Computed values

Formula  Symmetry  Functional  Volume-specific absorption cross-section σ_abs/V of a small sphere in H₂O (400–700 nm) [μm²/μm³]  Volume-specific absorption cross-section σ_abs/V of a small sphere in H₂O (700–1350 nm) [μm²/μm³]
Pd₇GaAs₂Te₂  I4/mmm  r²SCAN  18  3.2
PdAg2Au8  C2/m  r²SCAN  29  3.2
MoCr₃Ga₂C₂  P3m1  r²SCAN  12  4.5
Hf₄ON  I4₁md  r²SCAN  16  8.0
SrMgPdCu  R3m  r²SCAN  34  6.6
RhPdAgIn  F-43m  r²SCAN  20  5.9
Ta5Nb  Cmmm  r²SCAN  18  3.7
La₂Mg₄NiRh  Amm2  r²SCAN  18  5.8
Sc₄SiCSb  Cmcm  r²SCAN  13  6.1
ScMgNiZn  F4̄3m  r²SCAN  23  6.7
Mg₃Rh₃Sn  R3̄m  r²SCAN  20  4.3
TaRuIrPt  Pmmm  r²SCAN  6.1  3.4